Calculated properties

Task: estimate the DFT (LDA) result for orthorhombic V2PBr (Amm2, no. 38) (at 10 GPa).
Answer: magnetic moment 0.0 μB per atom

Q: What does LAK give for trigonal HfTaV4N6 (P3m1, no. 156) (-2.4% (10-10) biaxial strain)?
A: The calculated bandgap energy is 0.0 eV.

Q: What does MACE-MPA-0 (machine-learned potential) give for a 2D sheet of Hf2VSe6 (biaxial in-plane strain ε = -2.4%)?
A: The strain energy is 9.876 meV per atom and the avg. in-plane σ2D (tension > 0) is -1.801 N/m.

Task: estimate the DFT (PBE) result for orthorhombic YRe2SiC (Cmcm, no. 63) (-2% (001) biaxial strain) (remark: doubtful).
Answer: strain energy 14.78 meV per atom

Task: estimate the SevenNet-l3i5 (machine-learned potential) result for cubic AgNi2Sn (Fm-3m, no. 225).
Answer: E_f -0.1 eV per atom

Task: estimate the DFT (r2SCAN) result for orthorhombic SnC2O6 (C222, no. 21) (remark: doubtful: it includes the strain energy of another functional's geometry).
Answer: E_f -0.9 eV per atom

Q: What does PET-OMAD-S+D3(BJ) (machine-learned potential) give for trigonal Al3P2As (P3m1, no. 156) (under uniaxial strain of +0.5% in the [0001] direction)?
A: The atomic volume is 21 Å3/atom.

Q: What does DFT (r2SCAN) give for rhombohedral ordered PbZr0.5Hf0.5O3 (R3m, no. 160)?
A: The electron effective mass is 0.36 m0.

Task: estimate the DFT (PBEsol) result for monoclinic ordered Ge0.25Si0.75O2 (P2/m, no. 10) (+1% (010) biaxial strain).
Answer: atomic volume 8 Å3/atom

Task: estimate the DFT (PBE) result for a 2D sheet of SnMoSe2Te2.
Answer: E_f -0.1 eV per atom

Task: estimate the HSE06@PBE result for monoclinic ordered Ge0.5Si0.5O2 (P2_1, no. 4) (at 8 GPa).
Answer: calculated bandgap energy 6.5 eV

Task: estimate the DFT (r2SCAN) result for trigonal ordered Si0.5Ge0.5 (P3m1, no. 156).
Answer: direction-averaged hole mass mh (harmonic mean) 0.140 m0

Q: What does DFT (r2SCAN) give for Zr2InC MAX phase (P6_3/mmc, no. 194) (-1% (0001) biaxial strain)?
A: The atomic volume is 18 Å3/atom.

Task: estimate the DFT (PBE) result for monoclinic NbReSi4 (C2/m, no. 12) (+2.4% (001) biaxial strain).
Answer: DOS within ~0.2 eV of EF 0.224 states/eV per atom, strain energy 20.99 meV per atom and ⟨σ∥⟩ (tension positive) 9.757 GPa

Task: estimate the DFT (PBEsol) result for SnSi2O6 (C2) (+1.5% biaxial strain in the (001) plane).
Answer: strain energy 0.828 meV per atom and ⟨σ∥⟩ (tension positive) 0.825 GPa

Task: estimate the DFT (PBE) result for Hf4NbN5 (R-3m).
Answer: atomic volume 12 Å3/atom